Calculated properties

LAK predicts that tetragonal VAu [P4/nmm] has a theoretical VBM–CBM gap of 0.0 eV.

When In0.2Ga0.8As (alloy, F-43m) is measured, the band gap is 1.13 eV (film, 300 K, direct; epitaxial single crystal on (100) GaAs, n = 1e17-1e18 cm-3, electroreflectance). r2SCAN+D4 predicts that tetragonal ordered In0.2Ga0.8As [I-4m2] has a theoretical VBM–CBM gap of 0.7 eV.

HSE predicts that orthorhombic TaMoPt2 [Cmmm] has a theoretical VBM–CBM gap of 0.0 eV.

HSE predicts that monoclinic Rh3Pd2PtO6 [C2/m] has a theoretical VBM–CBM gap of 0.0 eV.

Experiment gives Nb2O5 (phase not stated) a band gap of 3.4 eV (n-type). HSE gives R-Nb2O5 (uniaxially strained by -3% along [001], zero transverse strain) a theoretical VBM–CBM gap of 3.5 eV.

CAM-B3LYP gives monoclinic InNbO4 [P2/c] a theoretical VBM–CBM gap of 8.1 eV.

HSE predicts that tetragonal Sr2NiO2F2 [I4/mmm] (remark: doubtful) has a theoretical VBM–CBM gap of 1.8 eV.

HSE predicts that orthorhombic LaYRhPd [Amm2] has a theoretical VBM–CBM gap of 0.0 eV.

As measured, unstrained TiO2 (phase not stated) has a band gap of 3.2 eV. vdW-DF-C09 gives orthorhombic TiO2 [Pca21] (in the unit cell of HfO2) a theoretical VBM–CBM gap of 2.0 eV.

GGA-PBEsol predicts that orthorhombic Ta2V3 [Fmmm] (4 GPa) has a theoretical VBM–CBM gap of 0.0 eV.

HSE gives trigonal InGaBP3 [P3m1] a theoretical VBM–CBM gap of 0.9 eV.

HSE predicts that orthorhombic Al3NPAs [Imm2] (under uniaxial strain of +0.5% in the [010] direction) has a theoretical VBM–CBM gap of 1.2 eV.

HSE predicts that triclinic GaAlSTeSe [P1] has a theoretical VBM–CBM gap of 2.9 eV.

r²SCAN predicts that orthorhombic BTe [Fmm2] has a theoretical VBM–CBM gap of 1.6 eV.

HSE gives cubic TiTa2Mo [F-43m] (in the unit cell of TiV2Mo) a theoretical VBM–CBM gap of 0.0 eV.

GGA-PBEsol predicts that In3As2S [P-3m1] has a theoretical VBM–CBM gap of 0.0 eV.